Computed values

According to r2SCAN+rVV10 on rescaled rev-vdW-DF2 geometries, the Si-terminated C54 TiSi₂(111) slab with Sn substituted at one Si site 3.1 Å below the surface (axes a < b < c) (remark: the same calculation in rev-vdW-DF2 missed its lab check on pure metals; the clean surface is partly reconstructed) has a formation energy of substitutional Sn on the Si site (relative to bulk solid α-Sn and Si) of 1.27 eV and an energy of segregation from the corresponding site 4.4 Å deep to this site (negative if favorable) of -0.08 eV.